DFT results

2H delafossite CuCoO<sub>2</sub> was studied in GGA-PBEsol, where its mass density equals 6.65 g/cm³ and its E<sub>hull</sub> (compound itself excluded from the hull) equals -25 meV atom⁻¹.
Ni<sub>2</sub>PtCu in P4/mmm, no. 123 was studied in r²SCAN, where its mass density equals 12.93 g/cm³, its E<sub>hull</sub> (compound itself excluded from the hull) equals 46 meV atom⁻¹, its cohesive energy equals 4.79 eV atom⁻¹ and its N(E<sub>F</sub>) equals 0.77 per eV per atom.
Within r²SCAN, LiCu<sub>2</sub>Sn in P6<sub>3</sub>/mmc, no. 194 is found to have a mass density of 6.98 g/cm³, an E<sub>hull</sub> (compound itself excluded from the hull) of 14 meV atom⁻¹, a cohesive energy of 3.33 eV atom⁻¹ and a N(E<sub>F</sub>) of 0.21 per eV per atom.
Within r²SCAN+rVV10, TaIr<sub>5</sub>Al<sub>4</sub> in P4/mmm, no. 123 is found to have a mass density of 15.07 g/cm³, an E<sub>hull</sub> (compound itself excluded from the hull) of -1 meV atom⁻¹, a cohesive energy of 7.11 eV atom⁻¹ and a N(E<sub>F</sub>) of 0.17 per eV per atom.
ErHgIn2 in P4/mmm was studied in r²SCAN+rVV10, where its mass density equals 10.80 g/cm³, its E<sub>hull</sub> (compound itself excluded from the hull) equals -2 meV atom⁻¹ and its N(E<sub>F</sub>) equals 0.30 per eV per atom.
Ti<sub>13</sub>Pb<sub>3</sub> in Pmm2, no. 25 was studied in r²SCAN, where its mass density equals 6.98 g/cm³, its E<sub>hull</sub> (compound itself excluded from the hull) equals 31 meV atom⁻¹, its cohesive energy equals 4.42 eV atom⁻¹ and its N(E<sub>F</sub>) equals 0.77 per eV per atom.
Within r²SCAN+rVV10, CdIn2SiAs4 in I-4 is found to have a mass density of 5.38 g/cm³, an E<sub>hull</sub> (compound itself excluded from the hull) of 21 meV atom⁻¹ and a cohesive energy of 3.21 eV atom⁻¹.
Ni<sub>7</sub>Si<sub>16</sub>As in Fm-3m, no. 225 was studied in r²SCAN, where its mass density equals 4.72 g/cm³, its E<sub>hull</sub> (compound itself excluded from the hull) equals 160 meV atom⁻¹, its cohesive energy equals 4.75 eV atom⁻¹ and its N(E<sub>F</sub>) equals 0.29 per eV per atom.
Pb<sub>2</sub>SiSe<sub>4</sub> in P2<sub>1</sub>/c, no. 14 was studied in r²SCAN+rVV10, where its mass density equals 6.33 g/cm³, its E<sub>hull</sub> (compound itself excluded from the hull) equals -17 meV atom⁻¹ and its cohesive energy equals 3.72 eV atom⁻¹.
Sc3CuN in Imma was studied in r²SCAN, where its mass density equals 4.34 g/cm³, its E<sub>hull</sub> (compound itself excluded from the hull) equals 1 meV atom⁻¹, its cohesive energy equals 5.15 eV atom⁻¹ and its N(E<sub>F</sub>) equals 0.70 per eV per atom.
BaHg in Pm-3m was studied in r²SCAN, where its mass density equals 7.77 g/cm³, its E<sub>hull</sub> (compound itself excluded from the hull) equals -46 meV atom⁻¹, its cohesive energy equals 1.84 eV atom⁻¹ and its N(E<sub>F</sub>) equals 0.69 per eV per atom.
Within r²SCAN+U, Li<sub>16</sub>Mn<sub>7</sub>SiTe<sub>8</sub>O<sub>48</sub> in R3, no. 146 is found to have a mass density of 5.15 g/cm³ and an E<sub>hull</sub> (compound itself excluded from the hull) of 80 meV atom⁻¹.
Within r²SCAN, CdIn5O8 in F-43m is found to have a mass density of 6.88 g/cm³, an E<sub>hull</sub> (compound itself excluded from the hull) of 54 meV atom⁻¹, a cohesive energy of 4.25 eV atom⁻¹ and a N(E<sub>F</sub>) of 0.08 per eV per atom.
Within r²SCAN+rVV10, wurtz-kesterite Ag<sub>2</sub>ZnSiS<sub>4</sub> is found to have a mass density of 4.42 g/cm³, an E<sub>hull</sub> (compound itself excluded from the hull) of -12 meV atom⁻¹ and a cohesive energy of 3.73 eV atom⁻¹. Measurements on it find a density of 4.366 g/cm³ (monoclinic, calculated from X-ray cell).
MnP4 in Cc was studied in r²SCAN, where its mass density equals 4.10 g/cm³, its E<sub>hull</sub> (compound itself excluded from the hull) equals -68 meV atom⁻¹ and its cohesive energy equals 3.70 eV atom⁻¹. As measured, MnP4 (monoclinic 8-layer (8L), C2/c) has a density of 4.082 g/cm³ (298 K, X-ray density).
ZrTa<sub>2</sub>C<sub>2</sub> in Immm, no. 71 was studied in r²SCAN+rVV10, where its mass density equals 11.44 g/cm³, its E<sub>hull</sub> (compound itself excluded from the hull) equals 56 meV atom⁻¹, its cohesive energy equals 8.40 eV atom⁻¹ and its N(E<sub>F</sub>) equals 0.29 per eV per atom.